Calculated properties

Within r²SCAN+rVV10, Ba2ZnBiP (space group P21/m) (at 300 K) is found to have a median free path (heat carriers) of 23 nm, a median speed (heat carriers) of 1.5 km/s and a median lifetime (heat carriers) of 14 ps.
wolframite-type MoNiO4 (T/K = 300) was studied in r²SCAN+U, where its median free path (heat carriers) equals 24 nm, its median speed (heat carriers) equals 3.5 km/s and its median lifetime (heat carriers) equals 6.3 ps.
S2SeY2 (space group Immm) (T/K = 300) was studied in r²SCAN+rVV10, where its median free path (heat carriers) equals 31 nm, its median speed (heat carriers) equals 2.5 km/s and its median lifetime (heat carriers) equals 14 ps.
GaO6Tb3 (space group Cmc21) (T/K = 300) was studied in r2SCAN meta-GGA, where its median free path (heat carriers) equals 72 nm, its median speed (heat carriers) equals 2.7 km/s and its median lifetime (heat carriers) equals 20 ps.